A Ga atom (bonded to 4 O at 1.83 to 1.90 Å) in amorphous InGaZnO4 with a low mass density of 5.53 g cm⁻³ (quenched structure 8, no defects) was studied in LAK on r²SCAN geometries (remark: such values missed their lab check; a learned potential made the glass), where its ⁷¹Ga quadrupolar coupling constant C_Q equals -23.5 MHz.